We ran PET-OMat-S (machine-learned potential) on ordered Sn0.5Ge0.5 (space group P6_3/mmc) and found that its θD^el is 153.3 K.

When ordered ZnSe0.5Te0.5 (space group R3m) is calculated with DFT-r2SCAN, the θD^el is 251.0 K.

When ordered Sn0.1Si0.4Ge0.5 (space group Imm2) is calculated with PET-OMAD-S (machine-learned potential), the θD^el is 346.1 K.

We ran DFT-PBE on Ga3YN4 (space group Pm-3m) (constrained to the ScGa3N4 lattice) and found that its θD^el is 664.2 K.

We ran DFT-PBEsol on B2 AuMn (space group Pm-3m) (remark: not the ground state) and found that its θD^el is 227.3 K.

We ran DFT-PBEsol on Ti2ZrHfN4 (space group Pmmm) and found that its θD^el is 698.3 K.

When ordered Ge0.5Sn2.5N4 (space group Pm) is calculated with SevenNet-0 (machine-learned potential), the θD^el is 329.2 K.

We ran PET-OMAD-S (machine-learned potential) on BAl2PAs2 (space group Imm2) and found that its θD^el is 464.2 K.